HSE06-D3(BJ)//r2SCAN+rVV10 gives the reaction O-GaMe2* + N2O → O-GaMe(OMe)* + N2 (oxidant's insertion; following O-H* + GaMe3 → O-GaMe2* + CH4; the grafted Ga is bonded to one O and one OH of the surface) on OH-terminated α-cristobalite SiO2(101) with 4.9 OH nm⁻² as single silanols (1.63 nm² surface cell) an E_LUMO of the reacted slab vs. vacuum (any gas-phase product removed) of -1.22 eV.
r2SCAN ΔSCF predicts that Cl on C's site next to P on C's site in 4H-SiC in P63mc (4H polytype, charge 0, on the C site with 4 Si at 1.88 to 1.90 Å and the C site with 4 Si at 1.89 Å, atom: Cl with 4 Si at 2.18 to 2.70 Å, part of the defect) (remark: such values missed their lab check, which had only other elements) has a ΔE_B(Cl 2p) relative to Cl_C (q = +3) of -2.15 eV, an initial-state Cl 2p binding-energy shift with respect to the Cl_C defect with charge +3 of -2.26 eV and a Cl 2p XPS shift due to final-state effects (referenced to chlorine substituting for carbon in the +3 charge state) of 0.11 eV.
HISS gives an O vacancy with added H near the interface of SiO2 on the polar faces of 4H-SiC (model 3) (0.8 Å deep in amorphous SiO2 measured from interface 1, SiO2 on the (0001) Si face of 4H-SiC) (remark: one site in one model; the passivant doesn't stay bonded at the defect; not checked against measurements) an energy released on binding a free H atom, with the defect in charge state +2 both before and after of 2.43 eV.
rev-vdW-DF2 gives the elementary step NiHCl* + * → NiCl* + H* on Ni2Al3(10-11) with Al termination a Ni-H bond length in the transition state (breaking bond) of 2.91 Å, a TS imaginary mode frequency with a frozen slab (absolute value) of 256 cm^-1, a Bader charge on the adsorbate in the transition state (net) of -2.92 e and a ΔZPE‡ (forward) of -0.06 eV.
DD-PBE0 on HSE06 geometries gives La replacing Hf complexed with W replacing Hf in Hf1 O4 Zr1 in Pc, no. 7 (polar orthorhombic phase, Hf and Zr in alternate (001) planes, charge -2, spin 3/2, about C1 symmetry, nucleus: W with 6 O at 2.07 to 2.19 Å, part of the defect and with the most spin) a net unpaired spin inside the atomic Voronoi polyhedron of 2.166 electrons.
r2SCAN ΔSCF on r2SCAN+rVV10 geometries predicts that a surface Ga atom (bonded to 3 O, and to N of the adsorbate; 1.1 Å below the adsorbate-free surface's top heavy atom) beside the adsorbed product of the step O-H* + O-Hf(NMe2)3* → (O)2Hf(NMe2)2* + HNMe2 (earlier: Hf(NMe2)4 binds at O-H and loses NMe2 as HNMe2) on a-InGaZnO4 functionalized with OH at 6.9 groups/nm² (adsorption density 0.86 nm⁻²) (remark: its lab check passed, but had no case like this; one small patch, and a learned potential made the glass; the surface is metastable, as it has a lower form; the product may have lower forms) has a Ga 2p3/2 BE shift from the substrate signal of 0.37 eV, a Ga 2p3/2 core-level shift excluding final-state screening, relative to the same line of the substrate of 0.29 eV and a final-state term of ΔE_B(Ga 2p3/2) relative to the substrate peak of 0.08 eV.
binary-encounter-Bethe (BEB) theory on Hartree-Fock orbitals with an ωB97M-V threshold gives gaseous Ge(vinyl)4 (name: tetravinylgermane) (remark: this method missed its lab check) a maximum total EI cross section of 22.7 Å².
PBEsol ΔSCF on r2SCAN+rVV10 geometries predicts that a surface Cu atom (bonded to H and 9 Cu; level with the adsorbate-free surface's top heavy atom; one of 3 alike) beside the adsorbed product of the step NH3 → NH2* + H* (NH3 dissociates at a bond to H) on bare Cu(111) slab (adsorption density 1.14 nm⁻²) (remark: the product may have lower forms) has a Cu 2p3/2 core-level binding energy relative to E_F (calibrated against one experimental peak) of 932.72 eV and a Cu 2p3/2 BE shift from the substrate signal of -0.10 eV.
LC-ωPBE-D3(BJ)/SMD//B3LYP-D4 predicts that Ge-Ge bond cleavage in GeH2(GeH3)-GeH3 (a cluster model of germanium) by OH⁻ in aqueous solution (microsolvated with 1 extra H2O, 1 mol·L⁻¹ etchant, adduct-free direct route) (remark: this method missed its lab check; with so few waters the separated reactants lie too high, so the etchant seems too reactive) has a ΔG of the reactant complex vs. separated reactants (25 °C) of 27.4 kJ/mol, a Gibbs energy with respect to the infinitely separated reactants of the intermediate with the bond cleaved and a new group attached to the centre at 25 °C of 68.0 kJ/mol, a Gibbs free energy change from the isolated reactants to the second transition state (hydrogen transfer) at 25 °C of 98.6 kJ/mol and a relative Gibbs energy of the post-reaction complex (25 °C, separated reactants as zero) of 41.1 kJ/mol.
transition-state theory on r2SCAN+rVV10 gives the reaction Cl* + H* → HCl(g) (recombinative desorption) at two top atoms that face each other across a trough (In-Cl and Sb-H) on otherwise clean (110)-oriented InSb surface (surface cell area 1.80 nm²) (remark: this method missed its lab check on barriers; the products lie above the transition state) a log₁₀ of the first-order rate constant for barrier crossing at 300 °C, in s⁻¹ of 9.4, a log₁₀ of the first-order rate constant for barrier crossing at 400 °C, in s⁻¹ of 9.8 and a log₁₀ of the first-order rate constant for barrier crossing at 500 °C, in s⁻¹ of 10.2.
ωB97X-D3(BJ) predicts that the gas-phase abstraction Cu(Me-amd) + NH2 → Cu(CH3NC(CH2)NCH3) + NH3 (Me-amd: N,N'-dimethylacetamidinate) has an entropy of the doublet transition state relative to the separated reactants at 298 K and 1 bar of -186.5 J/(mol K) and a change in zero-point energy on going from the free reactants to the doublet transition state of 4.6 kJ/mol.
CCSD(T)//ωB97X-D3(BJ) predicts that the vapor-phase conversion of MoO2(CH3)Cl and Al(CH3)3 into MoO2(CH3)2 and Al(CH3)2Cl by exchange of ligands (remark: not checked against measurements) has a ΔH of reaction at 298 K of -29.6 kJ/mol.
r2SCAN gives Zr replacing Al complexed with Zr replacing Al in alpha-Al2O3 in R-3c, no. 167 (energetically preferred configuration in each charge state) (remark: not checked against measurements) a charge-state +1 relaxation volume, Fermi level pinned to the valence band edge of 22.5 Å3 and a charge-state +1 relaxation volume, Fermi level pinned to the conduction band edge of 30.4 Å3.
ωB97M-V//ωB97X-D3(BJ) predicts that gaseous SbMe2Ph (name: dimethyl(phenyl)antimony) has a positive-ion energy change on relaxing from the neutral's geometry of -0.67 eV.
r2SCAN predicts that the oxygen vacancy with added hydrogen near the interface between Si4O5N2 and (001) silicon (4.7 Å deep in a-Si4O5N2, measured from interface 1) (remark: one site in one model; the defect moves or rebonds away from this site; its rebonding leaves an atom further out short of a bond; not checked against measurements) has a binding energy of H relative to an interstitial H 4.3 Å into the amorphous Si4O5N2, E_F at the valence-band maximum of Si (positive = bound) of 1.81 eV.
rev-vdW-DF2 gives the reaction H2* → 2 H* on Si-terminated tetragonal WSi2(112) precovered with 9.6 N per nm² (1.24 nm² cell) (remark: this method missed its lab check on clean surfaces' barriers; the layer has a lower arrangement that the search missed; the surface itself rearranges; counts from the reactant's rearranged layer; the top may be too high, as its layer is in a higher form than the reactant's; may include a further rebuilding of the surface) an apparent activation barrier, referenced to the gas-phase reactant of 1.12 eV and a transition-state destabilisation relative to the clean surface, both energies referenced to the gas (positive = less stable) of 0.53 eV.
r2SCAN on r2SCAN+rVV10 geometries gives a surface O atom (bonded to Sn, and to Sn of the adsorbate; 0.1 Å above the adsorbate-free surface's top heavy atom) beside the adsorbed product of the step O-H* + O-Sn(NMe2)3* → (O)2Sn(NMe2)2* + HNMe2 (earlier: Sn(NMe2)4 binds at O-H and loses NMe2 as HNMe2) on rutile SnO2(110) hydroxylated to 4.7 terminal OH and 4.7 bridging OH per nm² (adsorption density 0.78 nm⁻²) (remark: the product may have lower forms) a Bader charge on O in the ground state of -1.20 e and an atoms-in-molecules (AIM) charge on O with the core vacancy present and its charge counted of -0.74 e.
r2SCAN gives an O atom (bonded to 1 In and 3 Zn; 3.51 Å from the defect) at interstitial H (charge -1; as a hydroxyl; nearest metals Zn at 2.4 Å, Zn at 2.5 Å, In at 2.7 Å, In at 2.9 Å and In at 3.0 Å) in amorphous 2:1:2 indium-gallium-zinc oxide (remark: not checked against measurements; a learned potential made the glass; it may ionize in a larger cell; metals trap two of the electrons, and in HSE06 such forms are almost never as stable as charge +1; includes a lasting rearrangement of the glass; without the cell's charged background, about 0.2 eV higher per unit of positive charge; with the core hole its sign may differ) an initial-state O 1s core-level binding energy shift relative to the O average in the defect-free film of -0.44 eV and an initial-state chemical shift of the O 1s XPS binding energy from the same atom's defect-free value of -0.26 eV.
LAK on r2SCAN geometries predicts that an O atom (bonded to 2 In and 1 Ga at 1.80 to 2.14 Å) in a-In-Ga-O (cation ratio In:Ga = 1:5) (pristine structure from quench run 5) (remark: such values missed their lab check; a learned potential made the glass) has a ¹⁷O QCC (C_Q) of 4.78 MHz.
r2SCAN+rVV10 predicts that the etch step *TaBr + *Br → TaBr2(g) (the Ta is an adatom, and takes Br from the terrace) on Ta(110) with 3.3×10¹⁴ cm⁻² Br adsorbed on the terrace (surface unit cell of 1.23 nm²) (remark: the open-shell product is less sure) has a zero-point vibrational energy correction to the reaction energy, final state the separated products of -0.04 eV.
RPBE//rev-vdW-DF2 gives the reaction HCl* → Cl* + H* on Ni-terminated δ-Ni2Si(100) (axes b < a < c) precovered with 5.7 Cl per nm² (1.05 nm² surface supercell) (remark: not checked against measurements; an adsorbed state may be short-lived) a reaction energy for separately adsorbed reactants and products of -0.32 eV.
HISS gives an As vacancy with added N near the Al2O3/Ga-terminated GaAs(001) interface (1.7 Å below interface 1 on the GaAs side, top Al2O3/cation-terminated GaAs(001) interface) (remark: one site in one model; shallow levels aren't counted) a stable charge state q at E_F = E_V (GaAs) of 0.00 e and a stable charge state for the Fermi level at the GaAs conduction band minimum of -1 e.
PBEsol ΔSCF on r2SCAN+rVV10 geometries predicts that a surface Ru atom (bonded to O and 9 Ru, and to Ni of the adsorbate; 1.1 Å below the adsorbate-free surface's top heavy atom; one of 3 alike) beside intact adsorbed NiCp2 on Ru(0001) surface with a 1/4 ML p(2×2) oxygen adlayer in hcp hollow sites (adsorption density 0.99 nm⁻²) (remark: its lab check passed, but had no case like this; partly dissociated, with a bond stretched by over 18%) has a Ru 3d5/2 core-level binding energy relative to E_F (calibrated against one experimental peak) of 280.09 eV and a Ru 3d5/2 BE shift from the substrate signal of 0.10 eV.
B3LYP-D4/C-PCM gives the second transition state in the aqueous cleavage of the Hf-O bond of Hf(OH)3-OY(OH)2(H2O) (a cluster model of doped or mixed HfO2) by H2O2 (keeping its O-O bond) (3 further explicit waters, etchant at 1 mol/L, a path on which the metal first binds the new group; at this point: 2 H transfers) an internuclear distance of the scissile Hf–O bond to the leaving group of 2.148 Å and a magnitude of the imaginary wavenumber of 972 cm^-1.